Calculated properties

Ga6PAs2Sb3 (space group Pm) by PBEsol -> unit-cell edge length a 7.167 Å, lattice parameter b 4.144 Å, unit cell dimension c 10.14 Å, D_calc 5.318 g/cc, mean NN distance 2.471 Å, interaxial angle β in the conventional cell 90.10 °
Ag₄Bi (space group Ccce), pressurized to 1 GPa by r2SCAN -> unit-cell edge length a 5.646 Å, lattice parameter b 15.17 Å, unit cell dimension c 4.941 Å, D_calc 10.05 g/cc, mean NN distance 2.835 Å, shortest Ag–neighbor distance in the first coordination shell 2.808 Å